We ran HSE06+D3(BJ) on Br₆Na₂Pd (space group R-3, No. 148) and found that its volume is 26.1 Å³ per atom.
We ran GGA-PBEsol on ordered Ba₀.₅Sr₀.₅Ca₂PBi (space group I4mm, No. 107) and found that its volume is 35.4 Å³ per atom.